crystal; space group; experiment; theory; energy of formation [eV/atom]
CrAgGe2; Pmm2; -; r2SCAN; 0.1
TaBF8; P2_12_12_1; -; r2SCAN+rVV10; -3.3
Ca2SBr2; R-3m; -; r2SCAN; -2.4
CoGaTaS5; Pnma; -; r2SCAN+rVV10; -0.8
indium sesquioxide (In2O3); P4_2/nmc; In2O3 (Ia-3): formation enthalpy -930.9 kJ/mol (298 K); r2SCAN; -1.7
La3GaP4; P2_1/m; -; r2SCAN+rVV10; -1.4
AlWO4; P-1; -; r2SCAN; -2.7
Bi2SnO6; P-31c; -; r2SCAN; -1.3